Crystal; System; Method; Remark; Segregation-induced change in GB specific resistance [fΩ m²]; ASR (area-specific resistance) [fΩ m²]; R̄ [%]; Landauer conductance per unit area [×10¹⁵ S/m²]
Cu at the Σ9 (221)[1-10] symmetric tilt grain boundary in fcc Ir; substituting for Ir, 1.13 solute atoms per nm²; r²SCAN + Landauer transport; "this method missed its lab check on pure metals' clean boundaries; may not be converged"; 0.013; 0.647; 55.9; 0.8635
B-doped Σ3 (112)[1-10] symmetric tilt grain boundary of fcc Cu; interstitial solute, areal density 6.39 nm⁻²; r²SCAN + Landauer transport; "this method missed its lab check on pure metals' clean boundaries; the solute changed the boundary's structure; may not be converged"; 0.211; 0.316; 26.3; 0.8312
B at the Σ17 [001] (530) STGB in W (bcc); interstitial solute, areal density 1.14 nm⁻²; LAK + Landauer transport; "the same calculation in r2SCAN missed its lab check on pure metals' clean boundaries; may not be converged"; -0.16; 1.61; 54.2; 0.3364